First-principles data

## CuAg3Ga2Al2Te8 (space group C2)
DFT-HSE06 results
energy of mixing from Cu2GaAlTe4 and Ag2GaAlTe4 in the I-42m structure: 4.922 meV/atom